Calculated properties

Task: estimate the DD-PBE0 on HSE06 geometries result for a Te substitutional on O in monoclinic ZrO2 (charge -1, spin 1/2, on the O site with 3 Zr at a mean 2.09 Å, about C1 symmetry, nucleus: Zr with 7 O at 2.04 to 2.39 Å and 1 Te at 3.41 Å, 4.12 Å from the atom with the most spin) (remark: not checked against measurements).
Answer: quadrupole coupling eQVzz/h of ⁹¹Zr 31.8 MHz